1. Ti-Nb-Ga compound TiNb2Ga2, (100)-oriented film, about 14 Å thick (on the ordered crystal's own axes), with In for the outermost Ga: HSE06 calculated band gap Eg 0.00 eV
2. Fe2IrRh6 [C2/m], (001) surface, 12.9 Å film: HSEsol calculated band gap Eg 0.00 eV
3. Ag-Cu compound Ag8Cu [#2], (001) facet, 12.2 Å film: HSE06 calculated band gap Eg 0.00 eV
4. Ti3WRu4 [R-3m], (11-20) surface, 10.8 Å film: HSE12s calculated band gap Eg 0.00 eV